V3WRu2 (Cmmm) by hybrid DFT (HSE06) => calculated energy band gap 0.00 eV
Zn2Ge3O8 (C2/m) by HISS => calculated energy band gap 5.31 eV
InGa4AlN3As3 (P3) by DFT-PBEsol => E_form -0.23 eV/atom
RuSb (Pnma), (010) surface, slab thickness = 7.6 Å by DFT (r2SCAN) => mean density of states in a window of roughly ±0.4 eV centred on EF 0.993 states/eV per atom